monoclinic hafnium(IV) oxide (#14), Zr_Hf–Cuᵢ complex, ground-state configuration in each charge state
functional: HSE
remark: not checked against measurements
relaxation volume (charge +1, Fermi level at the valence band top): 6.5 Å³
relaxation volume (charge +1, Fermi level at the conduction band bottom): 6.6 Å³
slope of the formation energy with tensile biaxial strain in the (001) plane (charge +1, Fermi level at the valence band top): -101 meV/%
slope of the formation energy with tensile strain under uniaxial stress along [100] (charge +1, Fermi level at the valence band top): -12 meV/%

non-crystalline In-Zn oxide of metal composition In:Zn = 2:1, In atom (bonded to 5 O at 2.08 to 2.22 Å), quenched sample no. 5, free of defects
functional: LAK on r²SCAN geometries
remark: such values missed their lab check, which had only other elements; a learned potential made the glass
quadrupole coupling C_Q of ¹¹⁵In: 122 MHz

amorphous Ga-Zn oxide (Ga:Zn = 5:1), Zn atom (bonded to 4 O; 3.85 Å from the defect) at interstitial H (charge +1; as a hydroxyl; nearest metals Ga at 2.4 Å, Zn at 2.5 Å, Ga at 3.0 Å, Ga at 3.1 Å and Ga at 3.2 Å)
functional: r²SCAN
remark: not checked against measurements; a learned potential made the glass; without the cell's charged background, about 0.2 eV higher per unit of positive charge; with the core hole its sign may differ
initial-state Zn 1s binding-energy shift (relative to its element's mean in the defect-free film): 0.23 eV
initial-state Zn 1s binding-energy shift (relative to the same atom without the defect): -0.04 eV

corundum (aluminum(III) oxide), Hf_Al–V_O complex, charge 0, spin 1/2, about C1 symmetry, nucleus: O with 3 Al at 1.83 to 1.96 Å and 1 Hf at 2.14 Å, 2.14 Å from the atom with the most spin
functional: HSE
net p spin on the atom (in its PAW sphere): 0.019 electrons

aluminium nitride, Zn_Al–Zn_Al complex, charge 0, spin 1, about Cs symmetry, nucleus: Al with 4 N at 1.87 to 1.90 Å, 2.91 Å from the atom with the most spin
functional: DD-PBE0 on HSE06 geometries
remark: sensitive to the k-mesh
quadrupole coupling eQVzz/h of ²⁷Al: 4.32 MHz
net spin on the atom (in its Voronoi cell): -0.003 electrons

ZrCl₃ adsorbed on the ZrAl₃(110) surface, D0₂₃ structure, Al-terminated
functional: RPBE//rev-vdW-DF2
remark: the same calculation in rev-vdW-DF2 missed its lab check
adsorption energy (negative if bound): -1.82 eV
formation energy (against Zr(s), HCl(g) and H2(g)): -4.74 eV

otherwise clean InP(110), reaction SiH3* → SiH2* + H* (decomposition of an adsorbed fragment; the group's H moves to a surface P atom that is three or more bonds from its site, and its Si atom bonds to a surface In atom that is two bonds from its site) at two bonded surface atoms (In-SiH3 and P-H), 1.47 nm² cell
functional: transition-state theory on RPBE//r²SCAN+rVV10
remark: r2SCAN+rVV10 missed its lab check on barriers
log10 of the rate constant of crossing the barrier in s⁻¹ (400 °C): 2.2
log10 of the rate constant of crossing the barrier in s⁻¹ (550 °C): 4.0
log10 of the rate constant of crossing the barrier in s⁻¹ (700 °C): 5.3

5-atom Co cluster on the β-Si₃N₄(101̄0) surface terminated by 4.5 NH₂ and 4.5 NH per nm², most favorable adsorption geometry found, cluster unreacted with the surface
functional: rev-vdW-DF2
remark: the same calculation in r2SCAN+rVV10 missed its lab check; rests on an intact structure that is metastable against reacting with the surface
energy per atom relative to the bulk metal: 2.08 eV
binding energy per atom against free atoms (positive if bound): 3.09 eV
energy to split into adsorbed clusters of 3 and 2 atoms: 2.98 eV

Si–N bond cleavage by F⁻ in the silicon nitride cluster model Si(NH₂)₃-NH₂ in aqueous solution, plus 2 explicit H2O, etchant conc. 1 M, proceeding associatively
functional: ωB97M-V/SMD//B3LYP-D4
remark: this method missed its lab check
Gibbs energy of the reactant complex relative to the separated reactants (25 °C): 29.6 kJ/mol
Gibbs energy of the first transition state relative to the separated reactants (Si-F forms, 25 °C): 65.4 kJ/mol
Gibbs energy of the first intermediate relative to the separated reactants (adduct, 25 °C): 45.7 kJ/mol
Gibbs energy of the second transition state relative to the separated reactants (H transfer, 25 °C): 47.4 kJ/mol
Gibbs energy of the second intermediate relative to the separated reactants (adduct, 25 °C): 37.6 kJ/mol
Gibbs energy of the third transition state relative to the separated reactants (Si-N breaks, 25 °C): 59.5 kJ/mol

bare (110)-oriented tantalum surface, ordered monolayer of the phosphonic acid C6H7O3P (R-PO(OH)2 → RPO3* + H2, R = phenyl), coverage 3.72 molecules nm⁻², 2 per surface cell
functional: BEEF-vdW on rev-vdW-DF2 geometries
remark: this kind of calculation missed its lab check; such changes were mostly too negative
change in work function on coating: -2.64 eV

conversion of CuCl(g) and GeH₃(g) into Cu(g) and GeH₃Cl(g) via abstraction
functional: ωB97X-D3(BJ)
reaction entropy at 298 K and 1 bar: -37.2 J/(mol K)
zero-point contribution to the reaction enthalpy: 9.6 kJ/mol

Ge(100)(2×1) with 0.5 ML OH and 0.5 ML H paired on each dimer, with OH confined to one side of the row, N atom (in N2, which has no bond to the surface; bonded to N; accepting an H bond from O; one of 2 alike) of reacted N2O (split into N2 (with no bond to the surface) and O (on Ge)), surface coverage 0.78 nm⁻²
functional: HSE06 ΔSCF on r²SCAN+rVV10 geometries
remark: not checked against measurements; other products may be lower; less sure, as electrons probably drifted into a level that the hole pulls down; a charge-transfer final state, so the main line may lie higher
core-level N 1s binding-energy shift (relative to N bonded to N in gaseous N2O): -2.13 eV

W(110) with no preadsorbed species, band of the umbrella of CH3 bonded to C (one mode per cell) at the reacting site after the step EtSH → SEt* + H* (EtSH dissociates at a bond to H), 1.1 nm² supercell
functional: rev-vdW-DF2
remark: not checked against measurements; the product may have lower forms
infrared intensity (per cell, field normal to the surface): 0.0 km/mol

near-interface V_Al, SiO₂ on the polar faces of Al₀.₂₅Ga₀.₇₅N, d = 5.9 Å from interface 1 on the Al₀.₂₅Ga₀.₇₅N side, metal-polar Al₀.₂₅Ga₀.₇₅N (0001) contacting SiO₂, 4×N coordination
functional: r²SCAN
remark: one site in one model; one charge is only metastable; the defect moves or rebonds away from this site; includes a wider rearrangement of the stack; not converged with the cell's size; an unsure charge correction; the same calculation in HSE06 missed its lab check
transition level above valence band of Al0.25Ga0.75N (+4/+3): -0.30 eV

zinc-blende GeSi (F-43m), Cd on Si's site, ordered model, charge -2, no free-carrier scattering, 1e20 defects/cm³
functional: HSE06 (partly with r²SCAN force constants) + T-matrix and Boltzmann transport
remark: the same calculation in r2SCAN missed its lab check on dopants that give free carriers; the real, disordered material conducts heat much less well
mean phonon-defect scattering rate from the mass change alone (0.5 THz): 0.013 ns⁻¹
mean phonon-defect scattering rate from the mass change alone (1 THz): 0.25 ns⁻¹
mean phonon-defect scattering rate from the mass change alone (1.5 THz): 1.9 ns⁻¹
mean phonon-defect scattering rate from the mass change alone (2 THz): 14 ns⁻¹
mean phonon-defect scattering rate from the mass change alone (3 THz): 50 ns⁻¹
mean phonon-defect scattering rate from the mass change alone (4 THz): 23 ns⁻¹

gaseous GaHCl, name: chlorohydridogallium
functional: G0W0@ωB97X-D3(BJ)//ωB97X-D3(BJ)
remark: not checked against measurements
binding energy of occupied level 1 (counted from the highest, with levels of like energy grouped): 8.7 eV
binding energy of occupied level 2 (counted from the highest, with levels of like energy grouped): 11.5 eV
binding energy of occupied level 3 (counted from the highest, with levels of like energy grouped): 11.8 eV
binding energy of occupied level 4 (counted from the highest, with levels of like energy grouped): 12.0 eV
binding energy of occupied level 5 (counted from the highest, with levels of like energy grouped): 12.7 eV
binding energy of occupied level 6 (counted from the highest, with levels of like energy grouped): 14.9 eV

CHCOH on Rh(100)
functional: rev-vdW-DF2
zero-point energy change on adsorption: 0.07 eV
net Bader charge on the adsorbate: -0.27 e
work function change on adsorption (one adsorbate per 1.16 nm²): -0.12 eV
highest harmonic wavenumber of the adsorbate: 3550 cm-1

MoCl5 adsorbed on Si-terminated Mo3Si(110) precovered with 8.9 Si per nm², 1.35 nm² cell
functional: optB88-vdW//rev-vdW-DF2
remark: the same calculation in rev-vdW-DF2 missed its lab check on clean surfaces; it may split as it lands
adsorption energy (negative if bound): -2.87 eV
change in adsorption energy from the clean surface (positive if weaker): 0.77 eV

amorphous indium gallium zinc oxide with an atomic ratio of In:Ga:Zn = 3:1:1, O atom (bonded to 3 In and 1 Ga; 3.29 Å from the defect) at an O vacancy with one H 2.2 Å away (charge -1; as H on metal; the missing O was bonded to 4 In; the metals nearest to the vacant site are In at 1.8 Å, In at 2.0 Å, In at 2.4 Å, In at 2.6 Å and In at 3.7 Å)
functional: r²SCAN
remark: such values missed their lab check; a learned potential made the glass; it may ionize in a larger cell; metals trap two of the electrons, and in HSE06 such forms are almost never as stable as charge +1; the sign means little, as η is near 1
quadrupole coupling C_Q of ¹⁷O: 2.23 MHz
field-gradient asymmetry η: 0.98

amorphous InGaZnO₄ with 6.9 OH/nm², band of the rock of CH3 bonded to N (mixed with the antisymmetric N-C stretch of CH3 bonded to N; the 4th highest in wavenumber of 4 such; one mode per cell) at the reacting site before the step O-H* + O-SiMe2(NMe2)* → (O)2SiMe2* + HNMe2 (earlier: SiMe2(NMe2)2 binds at O-H and loses NMe2 as HNMe2), 1.2 nm² supercell
functional: GGA-PBEsol
remark: not checked against measurements; one small patch, and a learned potential made the glass; rough, from few k-points
infrared intensity (per cell, summed over both in-plane directions): 19 km/mol

tetragonal (P42/nmc) ZrO2 with Mg on 6.25% of the cation sites and compensating vacancies on 3.12% of the O sites, clamped to the polar phase's (001) plane at -2% biaxial strain, in its own lowest orientation, one quasi-random Zr30Mg2O62 cell
functional: r²SCAN
remark: the same calculation in r2SCAN+rVV10 missed its lab check
energy relative to the monoclinic film: 20.7 meV per formula unit

TiN(111), with a full layer of O in the places of the next N, and H on one O in three, C atom (bonded to 2 F, and to O and Ti of the surface) of intact adsorbed CF2, coverage 1.08 per nm²
functional: r²SCAN ΔSCF on r²SCAN+rVV10 geometries
remark: its lab check passed, but had no case like this; an idealized termination; at best metastable, as a reacted form is lower
core-level C 1s binding energy (from the Fermi level, calibrated to one measured line): 288.82 eV

copper (#225), substitutional Ni-F pair (both on Cu sites), separated by 4.33 Å in a supercell with 108 lattice sites, nominal site-to-site distance 4.37 Å, 1 host atom adjacent to both
functional: RPBE on rescaled r²SCAN geometries
remark: the same calculation in r2SCAN missed its lab check on indium's pairs in Cu and Ag
binding energy (positive if they attract): -0.005 eV

non-crystalline Ga-Zn oxide of metal composition Ga:Zn = 1:1, O atom (bonded to 2 Ga and 1 Zn; 3.34 Å from the defect) at interstitial H (charge -1; as a hydroxyl; nearest metals Zn at 2.4 Å, Ga at 2.5 Å, Ga at 2.6 Å, Zn at 2.7 Å and Ga at 3.0 Å)
functional: LAK on r²SCAN geometries
remark: such values missed their lab check; a learned potential made the glass; metals trap two of the electrons; includes a lasting rearrangement of the glass
quadrupole coupling C_Q of ¹⁷O: 4.11 MHz